First-principles data

Calculations on Co2In [P6_3/mmc] (under 16 GPa pressure) with DFT (PBEsol) yield an a-axis length of 4.172 Å, a lattice parameter c of 4.904 Å, a ρ_calc of 10.46 g/cm³, an average nearest-neighbor distance of 2.423 Å and a mean bond length between the In site and its 11 nearest neighbours of 2.577 Å.
Calculations on Cs2Zn3N2Se [P6/mmm] with DFT (PBE) yield an a-axis length of 6.315 Å, a ρ_calc of 3.859 g/cm³ and an average nearest-neighbor distance of 2.481 Å.